1. substrate-free Hf0.5Zr0.5O2 film 6 cation layers thick, cut parallel to the (001) plane of the tetragonal P42/nmc crystal, indexed on a 3.6 × 3.6 × 5.2 Å cell, Hf and Zr in alternate planes, with 1 NH3 taken up on each face per 26 Å² cell: one-shot HSE06 on r²SCAN+rVV10 orbitals and geometries (remark: not checked against measurements) bulk energy of the parent phase with respect to monoclinic P21/c bulk 125.5 meV per cation
2. a free-standing (100) film of 8 cation layers cut from tetragonal (P42/nmc) ZrO2, indexed on a 3.6 × 3.6 × 5.2 Å cell, 1×2 cell, bare: r²SCAN on r²SCAN+rVV10 geometries (remark: not checked against measurements) bulk energy of the parent phase with respect to monoclinic P21/c bulk 79.8 meV per cation
3. unsupported 6-cation-layer (101) slab cleaved from ferroelectric o-HfO2 (Pca21), polar axis c, bare: r²SCAN+rVV10 (remark: not checked against measurements) bulk energy of the parent phase with respect to monoclinic P21/c bulk 44.8 meV per cation